Calculated properties

Within LAK on r2SCAN geometries, an O atom (bonded to 4 In; 2.60 Å from the defect) at an O vacancy holding one H (charge +1; as H on metal; the missing O was bonded to 4 In; nearest metals In at 1.9 Å, In at 2.3 Å, In at 2.3 Å, In at 2.4 Å and In at 3.8 Å) in amorphous In-Ga-Zn oxide (In:Ga:Zn = 5:1:6) (remark: such values missed their lab check; a learned potential made the glass) is found to have a ¹⁷O quadrupolar coupling constant C_Q of 2.58 MHz.